{"formula": "Ti-for-Al substitution at the Σ5 (310)[001] symmetric tilt grain boundary in RhAl of CsCl type", "case": "solute at the Al site with the most free volume, 1 atom per 0.84 nm²", "xc": "DFT-r2SCAN", "remark": "not checked against measurements", "segregation energy from a substitutional site in bulk RhAl (negative if bound) [eV]": -0.34}
{"formula": "Rh substituting for Al at the coincidence interface of RhAl(110) with O-terminated α-quartz SiO2(0001)", "case": "substituting on the most compressed Al site, one antisite atom per 1.25 nm², matched at 10:6 surface cells, rotated by 0°, SiO2 strained by 0.9% and -1.1%", "xc": "DFT-r2SCAN", "remark": "not checked against measurements; an idealized interface, with no sites tried inside the SiO2; the partner has distorted", "segregation energy from a substitutional site in bulk RhAl (negative if bound) [eV]": 2.67}